Simulation summary

[r2SCAN on r2SCAN+rVV10 geometries] α-cristobalite SiO2(101) slab with single (Q3) silanols at a coverage of 4.9 nm⁻², O atom (in C9H24HfN3O3; bonded to 2 O) of the adsorbed product of the step O-Hf(NEtMe)3* + O3 → O-Hf(NEtMe)2(NMeCHMe-OOOH)* (earlier: Hf(NEtMe)4 binds at O-H and loses NEtMe as HNEtMe), coverage 0.61 per nm² (remark: the product may have lower forms; less sure, as electrons probably drifted into a level that the hole pulls down): final-state Bader charge of O, including the core-hole charge = -0.03 e, increase in the adsorbate's Bader electron population with the core hole (an overestimate of the charge transfer) = 0.10
[BEEF-vdW on rev-vdW-DF2 geometries] pristine (111) facet of Cu, ordered monolayer of the phosphonic acid C10H6F17O3P (R-PO(OH)2 → RPO3* + H2, R = 1H,1H,2H,2H-perfluorodecyl) (remark: not checked against measurements; a small difference, which magnifies errors): ΔE_rxn per additional molecule for a coverage change from 2.60 to 3.04 nm⁻² (exothermic if negative) = -1.8 eV, ΔE_rxn per additional molecule for a coverage change from 3.04 to 3.64 nm⁻² (exothermic if negative) = -1.1 eV
[r2SCAN with a full core hole] amorphous In-Zn oxide (In:Zn = 1:3), O atom (neighbours Zn at 1.92 Å (which has 4 O), Zn at 2.04 Å (4 O), Zn at 2.06 Å (5 O), In at 2.20 Å (5 O)), defect-free, quenched sample 3, 1 eV broadening, energy scale calibrated to ZnO's measured peak (remark: such values missed their lab check; a learned potential made the glass): rising-edge energy at 0.25 Mb in the O K-edge absorption spectrum = 531.79 eV, normalized first moment of the O K-edge XAS spectrum over 528–548 eV = 538.73 eV, O K-edge NEXAFS peak position (1st of 3) = 534.2 eV, O K-edge absorption peak energy (2nd of 3 peaks) = 541.1 eV, hν at O K-edge XAS peak 3 of 3 = 545.3 eV
[rev-vdW-DF2] CH2CH* → C2H2* + H* on the Mo/N-terminated β-Mo2N(001) surface: carbon-hydrogen distance in the activated complex (bond being broken) = 1.77 Å, transition-state imaginary-mode wavenumber with immobile slab atoms, sign dropped = 572 1/cm, net charge on the adsorbate at the saddle point (Bader partitioning) = -1.07 e, ZPE(TS) − ZPE(reactant state) = -0.09 eV
[HSE06 ΔSCF on r2SCAN geometries] GaAs (gallium monoarsenide), N_{As}–H_{i} center, charge +1, atom: Ga with 1 N at 2.07 Å and 3 As at 2.44 to 2.51 Å, 2.1 Å from the defect (remark: such values missed their lab check, which had only other elements; one k-point can split like atoms by about 0.3 eV): Ga 2p BE shift vs. pristine crystal = 0.54 eV
[DFT-LDA] polar orthorhombic (Pca21) HfO2 with Si on 6.25% of the cation sites, (001) film at 0% biaxial strain, one quasi-random Hf30Si2O64 cell, uniform polarization reversal through the tetragonal structure (remark: the same calculation in r2SCAN+rVV10 missed its lab check; the tetragonal structure is distorted; real films switch at far lower fields): forward-switching intrinsic Ec, from the steepest gradient of the energy–polarization path = 13.5 MV/cm, homogeneous-switching coercive field from the path's steepest slope, backward = 13.7 MV/cm
[ωB97M-V//ωB97X-D3(BJ)] gas-phase dissociative electron attachment e⁻ + ZnEtBr → ZnBr + C2H5⁻ (remark: not checked against measurements): 0 K thermochemical limit for the reaction = 3.14 eV
[r2SCAN meta-GGA] Si (elemental silicon), interstitial Sn diffusion, path: the lowest for long-range travel, charge +2: activation energy for migration = 1.33 eV
[rev-vdW-DF2 on r2SCAN+rVV10 geometries] one Li atom on free-standing monolayer h-BN with a single N vacancy (remark: not checked against measurements): out-of-plane diffusion barrier across the sheet from the top side, from the landing site = 3.02 eV, energy barrier for penetration through the sheet from below, measured from the landing site = 3.01 eV
[HSE06 hybrid DFT] β-trisilicon tetranitride, Au_{Si} defect, in its lowest form at each charge (remark: the supercell may bias an open shell's anisotropy; not checked against measurements): Fermi level above EV at which the stable charge state changes between -2 and -3, for a hydrostatic volume change of -1.5% = 3.312 eV, Fermi level above EV at which the stable charge state changes between -2 and -3, for a hydrostatic volume change of +1.5% = 3.366 eV, ε(-2/-3) − E_VBM at -2% biaxial (001) strain = 3.305 eV, ε(-2/-3) − E_VBM at +2% biaxial (001) strain = 3.328 eV, ε(-2/-3) − E_VBM for the lowest-energy orientation under [100] uniaxial stress at -1% strain = 3.347 eV, ε(-2/-3) − E_VBM for the lowest-energy orientation under [100] uniaxial stress at +1% strain = 3.368 eV
[r2SCAN+rVV10] unsupported 6-cation-layer HfO2 (011) slab cleaved from the monoclinic P21/c phase, bare (remark: this method missed its lab check): relative change in interlayer spacing from the bulk value for cation layers 1 and 2 (layer 1 at the surface, mean of the two faces) = -18.5 %, relative change in interlayer spacing from the bulk value for cation layers 2 and 3 (layer 1 at the surface, mean of the two faces) = 7.2 %, relative change in interlayer spacing from the bulk value for cation layers 3 and 4 (layer 1 at the surface, mean of the two faces) = -5.8 %
[ωB97M-V//r2SCAN+rVV10] β-ZrF4(100) slab with one ZrF4 unit added, reaction Zr* + 4 F* + SiCl4(g) → ZrF3Cl(g) + SiFCl3(g) at the added Zr atom (originally bonded to 6 F), 1.54 nm² cell (remark: r2SCAN+rVV10 missed its lab check on which materials etch): overall ΔE per removed atom = 1.74 eV
[rev-vdW-DF2] dissociation of adsorbed SiHCl2 into SiHCl* and Cl* on Si-terminated Mo5Si3(110): silicon-chlorine distance in the activated complex (bond being broken) = 2.31 Å, transition-state imaginary-mode wavenumber with immobile slab atoms, sign dropped = 14 1/cm, net charge on the adsorbate at the saddle point (Bader partitioning) = -0.40 e, ZPE(TS) − ZPE(reactant state) = -0.02 eV
[r2SCAN meta-GGA] a-InGaZnO (In:Ga:Zn = 1:1:4), O atom (of a hydroxyl; neighbours Zn at 2.06 Å (which has 5 O), In at 2.12 Å (6 O); H at 0.971 Å; 0.97 Å from the defect) at interstitial H (charge -1; as a hydroxyl; nearest metals In at 2.4 Å, Zn at 2.5 Å, In at 2.6 Å, Zn at 2.6 Å and Ga at 3.5 Å) (remark: such values missed their lab check; a learned potential made the glass; it may ionize in a larger cell; metals trap two of the electrons, and in HSE06 such forms are almost never as stable as charge +1): ¹⁷O quadrupolar coupling constant C_Q = -6.16 MHz, quadrupolar asymmetry = 0.60
[DFT (PBEsol)] rutile TiO2, (111) film strained 50% of the way to the lattice of RuO2, space group C2/m, the ideal rutile cell's axes a ≤ b (remark: the same calculation in r2SCAN+rVV10 missed its lab check; r2SCAN+rVV10 missed a lab check of how strain shifts anatase's soft mode; undoped rutile TiO2 comes out much too soft): soft-mode frequency ωs in the a direction = 86 1/cm, polar soft-mode frequency ωSM along b = 86 1/cm, soft phonon frequency for polarization along c = 63 1/cm, soft-mode fraction of the ionic dielectric tensor component ε_ion,aa = 0.28, soft-mode share of the b-axis lattice permittivity = 0.28, soft-mode fraction of the ionic dielectric tensor component ε_ion,cc = 0.61
[transition-state theory on r2SCAN+rVV10] bare TiN(100), reaction MoCl5 → MoCl4* + Cl* at a full inhibitor layer of CF3COOH (bound by CF3COOH → C2O2F3* + ½ H2; 5.6 per nm²), 1.78 nm² cell, gas at 10 Pa (remark: not checked against measurements; from a constrained structure, not a true saddle; with estimated vibrations): Arrhenius activation energy at 400 °C, relative to the adsorbed state = 2.30 eV, log10 of the frequency factor for reaction of the adsorbed molecule in s⁻¹ at 400 °C = 10.8, common logarithm of the forward reaction rate coefficient (per second, from the adsorbed state) at 400 °C = -6.5, log10 of the reaction probability at 400 °C = -21.7
[a collision-limit estimate on r2SCAN-D4//PBE0-D3(BJ) with Lindemann falloff] gas-phase reaction HCOOH → COOH + H (remark: not checked against measurements): log10 of an upper bound on the rate constant in s⁻¹ at 300 °C, in 100 Pa of N2 = -22.2
[rev-vdW-DF2] the reaction CF2O* → CFO* + F* on Ir(211): carbon-fluorine distance in the activated complex (bond being broken) = 1.70 Å, transition-state imaginary-mode wavenumber with immobile slab atoms, sign dropped = 208 1/cm, net charge on the adsorbate at the saddle point (Bader partitioning) = -0.68 e, ZPE(TS) − ZPE(reactant state) = -0.02 eV
[optB88-vdW//rev-vdW-DF2] surface reaction Ru(acac)(CO)2(ads) → Ru(CO)2(ads) + acac(ads) on Ru(10-15), acac: acetylacetonate (remark: the same calculation in rev-vdW-DF2 missed its lab check; the barrier may be far too high, as the path may not begin at the reactant's lowest pose; DFT didn't follow the whole path): transition-state energy relative to the adsorbed reactant = 0.85 eV
[PBE0-D3(BJ)//ωB97X-D3(BJ)] gas-phase dissociation CrO2Me2 → CrO2Me + CH3 (remark: not checked against measurements; the double hybrid and the other functionals disagree): energy required to break the bond at T = 0 K = 2.23 eV
[ωB97M-V//ωB97X-D3(BJ)] gas-phase ion-pair formation e⁻ + ZrCpH3 → ZrH3⁺ + Cp⁻ + e⁻ (remark: not checked against measurements): 0 K thermochemical limit for the reaction = 10.31 eV
[r2SCAN + a Boltzmann size-effect model] CaCu5-type YCu5, averaged over orientations, single crystal with fully diffuse surfaces (remark: not checked against measurements; its bulk resistivity comes from a calculation that missed its lab check): film resistivity ρ at t = 5 nm, T = 295 K = 20.6 micro-ohm cm, film resistivity ρ at t = 10 nm, T = 295 K = 15.3 micro-ohm cm, film resistivity ρ at t = 20 nm, T = 295 K = 12.4 micro-ohm cm, film resistivity ρ at t = 50 nm, T = 295 K = 10.7 micro-ohm cm
[LDA on r2SCAN+rVV10 geometries] free-standing SnO2(101) thin film (rutile, P42/mnm, 6 cation layers), with 1 NH3 taken up on each face per 27 Å² cell (remark: not checked against measurements): γ_surf (mean of both faces, relative to the crystal and free NH3 at 0 K) = 0.5 J/m^2, E_rel (refs. bulk P42/mnm rutile and free NH3, 0 K) = 153.6 meV per cation, binding energy per adsorbed NH3 relative to the pristine film (negative for favorable binding) = -2.133 eV
[HSE06 on r2SCAN geometries] amorphous InGaZnO4, O atom (bonded to 1 In, 1 Ga and 2 Zn; 3.97 Å from the defect) at an O vacancy holding two H (charge 0; as two H on metals; the missing O was bonded to 2 In and 1 Zn; nearest metals In at 2.0 Å, In at 2.4 Å, Zn at 3.2 Å, Ga at 3.3 Å and Ga at 3.6 Å) (remark: such values missed their lab check; a learned potential made the glass): ¹⁷O quadrupolar coupling constant C_Q = 3.11 MHz